DFT results

1. B3-type GaN with cation-site occupancies of 16.7% Sr and 16.7% Hf, no applied stress, one SQS realization with cell contents Ga32Sr8Hf8N48: r2SCAN+rVV10 (remark: not checked against measurements) unit-cell edge length a 4.729 Å
2. 16-formula-unit anatase TiO2 cell containing 1 B_Ti and 1 F_O, stress-free P1 structure, lowest-energy arrangement identified, parent anatase axes, a ≤ b: DFT (LDA) (remark: not checked against measurements) unit-cell edge length a 3.747 Å, unit-cell dimension b 3.754 Å, lattice constant c 9.383 Å, cell volume per formula unit 32.99 Å^3, maximum deviation of the cell angles from 90° 0.9 degrees
3. Pca21 Hf0.5Zr0.5O2 with Se replacing 1.56% of the anions, no applied stress, one SQS realization with cell contents Hf16Zr16O63Se: DFT (LDA) (remark: not checked against measurements) unit-cell edge length a 5.211 Å, cell length b 5.026 Å, c 5.038 Å
4. wurtzite Zn0.67Mg0.33O with germanium substituted on 4.17% of cation sites and a compensating cation-vacancy concentration of 4.17% of cation sites, no applied stress, one SQS realization with cell contents Zn28Mg16Ge2O48: hybrid DFT (HSE06) (remark: not checked against measurements) unit-cell edge length a 3.263 Å, c 5.162 Å
5. rock salt Al0.75Sc0.25N with Zn on 8.33% of the cation sites and Hf on 8.33% of the cation sites, stress-free, one quasi-random Al28Sc12Hf4Zn4N48 cell: DFT-PBEsol (remark: not checked against measurements) unit-cell edge length a 4.243 Å
6. perovskite SrZrO3 with 1 Mg_Zr and 2 Nb_Zr substitutions in 8 formula units, stress-free P-1 structure, most stable ordering found, pseudocubic frame with a ≤ b ≤ c: DFT-PBEsol (remark: not checked against measurements) unit-cell edge length a 4.047 Å, unit-cell dimension b 4.049 Å, lattice constant c 4.058 Å, cell volume per formula unit 66.50 Å^3, average cation–anion–cation bond angle between linked octahedra 157.5 degrees, maximum deviation of the cell angles from 90° 0.3 degrees
7. Ga/Gd co-substituted AlN in the layered hexagonal phase, kept flat, with cation-site fractions of 12.5% and 12.5%, respectively, no applied stress, one SQS realization with cell contents Al36Ga6Gd6N48: DFT (r2SCAN) (remark: not checked against measurements) unit-cell edge length a 3.393 Å, c 4.385 Å
8. B3-type GaN with cation-site occupancies of 25% Mg and 25% Sn, no applied stress, one SQS realization with cell contents Ga24Mg12Sn12N48: r2SCAN+rVV10 (remark: not checked against measurements) unit-cell edge length a 4.649 Å
9. B3-type ZnO with cation-site occupancies of 4.17% Na and 4.17% Ga, no applied stress, one SQS realization with cell contents Zn44Na2Ga2O48: DFT (LDA) (remark: not checked against measurements) unit-cell edge length a 4.505 Å
10. ZrO2:Sn (Pca2₁, Sn on 6.25% of cation sites), (111) film, -2% epitaxial strain, one Zr30Sn2O64 SQS supercell: DFT (r2SCAN) (remark: not checked against measurements) unit-cell edge length a 5.245 Å, cell length b 5.030 Å, c 5.063 Å
11. rock salt Al0.67Sc0.33N with C on 4.17% of the anion sites and O on 4.17% of the anion sites, stress-free, one quasi-random Al32Sc16C2N44O2 cell: DFT (LDA) (remark: not checked against measurements) unit-cell edge length a 4.185 Å
12. zinc blende AlN with In on 12.5% of the cation sites and Gd on 12.5% of the cation sites, stress-free, one quasi-random Al36In6Gd6N48 cell: r2SCAN+rVV10 (remark: not checked against measurements) unit-cell edge length a 4.555 Å
13. Ca/Nb co-substituted GaN in the layered hexagonal phase, kept flat, with cation-site fractions of 16.7% and 8.33%, respectively, no applied stress, one SQS realization with cell contents Ga36Ca8Nb4N48: DFT (r2SCAN) (remark: not checked against measurements) unit-cell edge length a 3.463 Å, c 4.671 Å
14. layered hexagonal ZnO doped with 8.33 cat% Be, held flat, -3% biaxial strain relative to the wurtzite phase's (0001) plane, one Zn44Be4O48 SQS cell: DFT (LDA) (remark: not checked against measurements) unit-cell edge length a 3.047 Å, c 5.653 Å
15. rutile cell of 16 TiO2 formula units with substitution of 1 Bi for Ti and 1 F for O, minimum-energy configuration among those examined, no residual stress, sp. gr. P1, rutile parent-cell axes (a ≤ b): DFT-PBEsol (remark: not checked against measurements; the rutile cell can't hold a distortion that may lower it) unit-cell edge length a 4.645 Å, unit-cell dimension b 4.648 Å, lattice constant c 2.995 Å, cell volume per formula unit 32.31 Å^3, maximum deviation of the cell angles from 90° 1.4 degrees
16. Pca2₁ Hf0.5Zr0.5O2 with Al on 9.38% and V on 9.38% of the cation sites, no applied stress, one SQS realization with cell contents Hf13Zr13Al3V3O64: r2SCAN+rVV10 (remark: not checked against measurements) unit-cell edge length a 5.284 Å, cell length b 4.974 Å, c 5.025 Å